## tetragonal MgCdPbHgSe4 (I-4, #82)
B1WC results
remark: doubtful: it includes the strain energy of another functional's geometry
ΔE_mix vs. I-42m MgCd2HgSe4 and I-42m MgPb2HgSe4: 3.429 meV atom⁻¹